First-principles data

Ti-Co-Al compound TiCoAl2 in Cmcm | DFT-r2SCAN | nearest neighbours (Ti–Co) 2.35 Å | nearest neighbours (Co–Al) 2.37 Å
Ba-Ag-Ga compound Ba4Ag2Ga in R-3m | DFT-r2SCAN | formation energy -0.26 eV per atom
YMg3Al8 in P3m1 | DFT-r2SCAN | reflectance (450 nm) 75 % | reflectance (550 nm) 72 % | reflectance (633 nm) 75 % | reflectance (650 nm) 75 %
potassium copper manganese chloride KCu2MnCl6 in C2/c | r2SCAN+U+rVV10 | electrons per atom (filled shells, Cl 3p) 5.6 | band centre from the Fermi level (filled shells, Cl 3p) -3.35 eV
bismuth iridium oxide Bi6IrO12 in R-3 | DFT-r2SCAN | bulk over shear modulus 2.89 | longitudinal sound speed 3.44 km/s | transverse sound speed 1.67 km/s | mean sound speed 1.88 km/s | Debye temperature 226 K | minimum lattice thermal conductivity 0.62 W/(m K)
Zr-Co-Al compound ZrCoAl3 in Pnma | DFT-r2SCAN | wavelength (dip in reflectance) 570 nm | reflectance (dip in reflectance) 44 %
strontium vanadium oxide Sr4V3O10 in Immm | DFT-HSE06 | sizes of the largest moments within atomic spheres (V) 0.79 μB
U3Rh3Sb4 in I-43d | DFT-r2SCAN | electrons per atom (filled shells, U 6d) 2.7 | electrons per atom (filled shells, U 5f) 2.9 | band centre from the Fermi level (filled shells, U 5f) -0.74 eV | electrons per atom (filled shells, Rh 4d) 8.3 | band centre from the Fermi level (filled shells, Rh 4d) -2.71 eV | electrons per atom (filled shells, Sb 5s) 1.5